{"formula": "wurtzite aluminum nitride", "sg": "P63mc, no. 186", "case": "arsenic-for-aluminum substitution (As_Al), charge state -2, As relaxed off-center", "xc": "HSE06 (partly with r²SCAN force constants) + T-matrix", "remark": "not checked against measurements; the defect's scattering is probably a little low; a charged defect's resonance can depend on the cell's size; from a small supercell, whose images affect the defect strongly", "lowest resonance frequency in phonon scattering from the phase shifts, including broad resonances [THz]": 2.8}
{"formula": "4H-SiC", "sg": "P63mc", "case": "Ge on C's site, 4H polytype, hexagonal (h) C site, charge +2, 2 unpaired electrons", "xc": "r²SCAN + T-matrix", "remark": "not checked against measurements; the defect's scattering is probably a little low; a charged defect's resonance can depend on the cell's size; leaves out scattering by the defect's spin or reorientation; rough, as its electronic state depends on the k-points; the force constants are rough; sensitive to a small gap between the defect's levels", "lowest resonance frequency in phonon scattering from the phase shifts, including broad resonances [THz]": 4.5}
{"formula": "β-gallium oxide", "case": "oxygen vacancies, fourfold-coordinated O site, neutral charge state", "xc": "r²SCAN + T-matrix", "remark": "not checked against measurements; a lower structure may have been missed; this charge state may not be the stable one", "lowest resonance frequency in phonon scattering from the phase shifts, including broad resonances [THz]": 2.3}
{"formula": "boron nitride", "sg": "F-43m, no. 216", "case": "zinc at an interstitial site (Zn_i), charge state +2", "xc": "HSE06 (partly with r²SCAN force constants) + T-matrix", "remark": "not checked against measurements; the defect's scattering is probably a little low; a charged defect's resonance can depend on the cell's size; from a small supercell, whose images affect the defect strongly", "lowest resonance frequency in phonon scattering from the phase shifts, including broad resonances [THz]": 4.9}
{"formula": "indium gallium zinc oxide", "sg": "R3m, no. 160", "case": "gold-for-indium substitution (Au_In), ordered model, charge q = 0", "xc": "HSE06 (partly with r²SCAN force constants) + T-matrix", "remark": "not checked against measurements; the real, disordered material conducts heat much less well", "lowest resonance frequency in phonon scattering from the phase shifts, including broad resonances [THz]": 3.2}
{"formula": "rock salt magnesium oxide", "case": "fluorine-for-oxygen substitution (F_O), charge state +1", "xc": "HSE06 (partly with r²SCAN force constants) + T-matrix", "remark": "not checked against measurements; the defect's scattering is probably a little low; a charged defect's resonance can depend on the cell's size", "lowest resonance frequency in phonon scattering from the phase shifts, including broad resonances [THz]": 7.6}